Computed values

Zr3O (10-11) on top of cubic ZnS (110) by r²SCAN+rVV10 with HSE06 band edges (remark: this method failed a lab check: a barrier's change between two metals on one substrate) => electron injection barrier 1.20 eV, hole injection barrier 2.20 eV
ZrSi (010) on top of SrS (100) by r²SCAN+rVV10 with HSE06 band edges (remark: this method failed a lab check: a barrier's change between two metals on one substrate) => electron injection barrier 1.59 eV, hole injection barrier 1.82 eV
Sb2Te (0001) on top of HgCdO2 (010) by r²SCAN+rVV10 with HSE06 band edges (remark: this method failed a lab check: a barrier's change between two metals on one substrate) => electron injection barrier 0.138 eV, hole injection barrier 1.71 eV
orthorhombic perovskite-type CaZrO3 (001)/Ir (001) interface by r²SCAN+rVV10 (remark: this method failed a lab check: a work of adhesion's change between two substrates) => work of separation W_sep 2.10 J/m^2, work of adhesion (capped at twice the metal surface energy) 2.10 J/m^2, Young–Dupré contact angle 114 °
P63/mmc SrIn2P2(0001) on I41/amd LuVO4(100) by r²SCAN+rVV10 => work of separation W_sep 0.836 J/m^2, shortest interatomic distance across the interface 2.12 angstrom, interfacial dipole shift -1.02 eV
alpha-quartz SiO2 [P3221], (01-11) surface by r²SCAN => γ_surf 1.3 J/m^2; vs observed: SiO2 (quartz, P3121): mean surface energy = 0.78 J/m² (powder)
ZnCl2 (100) on top of MgCl2 (0001) by r²SCAN+rVV10 => work of separation W_sep 0.204 J/m^2, shortest interatomic distance across the interface 2.93 angstrom, interfacial dipole shift 0.806 eV
TiO2 (101) (rutile type)/Cr (110) interface by r²SCAN+rVV10 with HSE06 band edges => electron injection barrier 0.357 eV
CuAlSe2 (110) with a LiBr (110) overlayer by r²SCAN+rVV10 with HSE06 band edges => VBM of LiBr relative to CuAlSe2 -2.41 eV, CBM of LiBr relative to CuAlSe2 1.41 eV
BaAg5 (11-21) on top of TiAl3 (112) by r²SCAN+rVV10 => work of separation W_sep 1.86 J/m^2, shortest interatomic distance across the interface 2.62 angstrom, contact potential difference -0.940 eV
Zr/Ge (100) metal-semiconductor junction by r²SCAN => energy per unit interface area -2.04 J/m^2
CsCl (110) on top of CuInSe2 (110) by r²SCAN+rVV10 => work of separation W_sep 0.340 J/m^2, shortest interatomic distance across the interface 2.69 angstrom, interfacial dipole shift -2.37 eV